Simulation summary

r2SCAN+rVV10 predicts that C34H20N2O8 in P-1 has a CBM effective mass of 17.00 m₀.
r2SCAN+rVV10 predicts that CaMgBi3 in Pbcm has a DOS at E_F of 0.48 per eV per atom.
r2SCAN gives Co2AuTe4 in Fd-3m a mean Bader basin volume V_Bader of Co of 12.4 Å3, a mean Bader basin volume V_Bader of Au of 27.7 Å3 and a mean Bader basin volume V_Bader of Te of 27.5 Å3.
r2SCAN+rVV10 gives Tl2CaInBr5 in Cmc21 an In NQCC (absolute value) of 95.2 MHz and a highest ν_NQR(In) of 15.6 MHz.
r2SCAN predicts that Cs2TlF6 in Fm-3m has an interband ε_2 at 3 eV of 0.00 and an interband ε_2 at 5 eV of 0.01.
r2SCAN gives YbC6 in P63/mmc a shear modulus G of 117 GPa, a Young's modulus E of 289 GPa, a Poisson's ratio of 0.23, a mass density of 5.70 g/cm³, a bulk modulus (K) of 129 GPa and a universal anisotropy factor A_U of 12.
HSE06 gives PrP3O9·3H2O in P-6 (remark: 4f levels left out) a calculated minimum direct band gap of 7.64 eV.
r2SCAN predicts that MgAg4Sb in C2/m has a ΔH_f of -0.02 eV/atom.
r2SCAN gives CuNiS2 in Pmn21 an interband ε_2 at 0.5 eV of 28, an interband ε_2 at 0.75 eV of 29, an interband ε_2 at 1 eV of 28, an interband ε_2 at 1.25 eV of 31, an interband ε_2 at 1.5 eV of 28 and an interband ε_2 at 2 eV of 16.
r2SCAN gives PbZrO3 in P21/c an average Bader charge of Pb of 1.35 e, an average Bader charge of Zr of 2.66 e and an average Bader charge of O of -1.34 e.
r2SCAN predicts that K2B12H12 in Fm-3 has a calculated minimum direct band gap of 6.27 eV.
r2SCAN gives Ba2Mn2P2N in C2/m an electric field gradient (EFG) V_zz at barium nuclei of 1.45 ×10²¹ V/m², a barium electric field gradient (EFG) asymmetry parameter of 0.71, a Ba NQCC (absolute value) of 8.29 MHz, a highest ν_NQR(Ba) of 4.48 MHz, an electric field gradient (EFG) V_zz at manganese nuclei of -5.62 ×10²¹ V/m² and a manganese electric field gradient (EFG) asymmetry parameter of 0.49.